Task: estimate the rVV10 result for VWMoSe6 (P3m1).
Answer: magnetic moment 0.10 μB/atom

Q: What does r2SCAN meta-GGA give for MnSbS2Br (No. 12) ((001) plane strained biaxially by -2%)?
A: The magnetic moment is 1.00 μB/atom.

Q: What does DFT (PBEsol) give for Ca2TaTiO6 (R3) (on the lattice of Ca2TaPbO6)?
A: The magnetic moment is 0.10 μB/atom.

Task: estimate the BLYP result for BaSrScFeO6 (No. 216) (with the lattice vectors of BaSrScTiO6).
Answer: magnetic moment 0.30 μB/atom